DFT results

Task: estimate the r2SCAN+U result for MnHfO3 (space group Pnma, orthorhombic).
Answer: ρ_calc 7.95 g cm⁻³ and decomposition energy (negative if stable) 40 meV atom⁻¹

Q: What does GGA-PBE give for Cr3Re2 (space group I4/mmm, tetragonal)?
A: The ρ_calc is 13.53 g cm⁻³, the decomposition energy (negative if stable) is 38 meV atom⁻¹, the cohesive energy of the solid is 5.57 eV atom⁻¹ and the electronic density of states at the Fermi level N(E_F) is 1.12 per eV per atom.

Task: estimate the GGA-PBE result for monoclinic YNbO4.
Answer: ρ_calc 5.40 g cm⁻³, decomposition energy (negative if stable) -89 meV atom⁻¹ and cohesive energy of the solid 7.12 eV atom⁻¹
In the lab, it shows a density of 5.57 g/cm³ (β-fergusonite, calculated from cell).

Q: What does GGA-PBE give for K3Sc5O9 (space group P-3m1, trigonal)?
A: The ρ_calc is 3.25 g cm⁻³, the decomposition energy (negative if stable) is 66 meV atom⁻¹ and the cohesive energy of the solid is 5.93 eV atom⁻¹.

Q: What does r²SCAN give for half-Heusler GdNiBi?
A: The ρ_calc is 10.32 g cm⁻³, the decomposition energy (negative if stable) is 4 meV atom⁻¹ and the cohesive energy of the solid is 4.37 eV atom⁻¹.

Task: estimate the r²SCAN result for K5AgO2I2 (space group Pbam, orthorhombic).
Answer: ρ_calc 3.51 g cm⁻³, decomposition energy (negative if stable) -30 meV atom⁻¹ and cohesive energy of the solid 2.89 eV atom⁻¹

Q: What does GGA-PBE give for Cs5Ag2F8 (space group C2/m, monoclinic)?
A: The ρ_calc is 4.06 g cm⁻³, the decomposition energy (negative if stable) is 48 meV atom⁻¹ and the cohesive energy of the solid is 3.32 eV atom⁻¹.

Task: estimate the r2SCAN+U result for FeVO4 (space group P-43m, cubic).
Answer: ρ_calc 3.97 g cm⁻³
As measured, FeVO4 (phase not stated) has a density of 3.65 g/cm³ (crystalline phase).

Task: estimate the r2SCAN+rVV10 result for KMnH2F6 (space group P-1).
Answer: ρ_calc 2.84 g cm⁻³, decomposition energy (negative if stable) 11 meV atom⁻¹ and cohesive energy of the solid 3.92 eV atom⁻¹

Q: What does r2SCAN+U+rVV10 give for Sr2Fe2O5 (space group Ima2)?
A: The ρ_calc is 5.03 g cm⁻³ and the decomposition energy (negative if stable) is -17 meV atom⁻¹.

Task: estimate the r2SCAN+rVV10 result for CuH (space group Fm-3m).
Answer: ρ_calc 7.60 g cm⁻³, cohesive energy of the solid 2.99 eV atom⁻¹ and electronic density of states at the Fermi level N(E_F) 0.013 per eV per atom
In the lab, CuH (wurtzite (B4), P63mc) shows a density of 6.38 g/cm³.

Q: What does r2SCAN+rVV10 give for Eu2(SO4)F2 (space group C2/c, monoclinic)?
A: The ρ_calc is 5.97 g cm⁻³ and the cohesive energy of the solid is 5.33 eV atom⁻¹.

Q: What does r²SCAN give for LuIr2Al (space group Fm-3m, cubic) (treated as non-magnetic)?
A: The ρ_calc is 15.23 g cm⁻³, the cohesive energy of the solid is 6.46 eV atom⁻¹ and the electronic density of states at the Fermi level N(E_F) is 0.06 per eV per atom.

Q: What does r²SCAN give for Ce3Sc4O12 (space group R3)?
A: The ρ_calc is 5.38 g cm⁻³, the decomposition energy (negative if stable) is 103 meV atom⁻¹ and the cohesive energy of the solid is 6.96 eV atom⁻¹.

Q: What does r²SCAN give for VMnOsSi (space group F-43m, cubic)?
A: The ρ_calc is 11.08 g cm⁻³, the decomposition energy (negative if stable) is -22 meV atom⁻¹, the cohesive energy of the solid is 5.62 eV atom⁻¹ and the electronic density of states at the Fermi level N(E_F) is 0.22 per eV per atom.

Q: What does GGA-PBEsol give for Mg3Hf2Ta2S8 (space group P2/m)?
A: The ρ_calc is 6.72 g cm⁻³ and the electronic density of states at the Fermi level N(E_F) is 0.02 per eV per atom.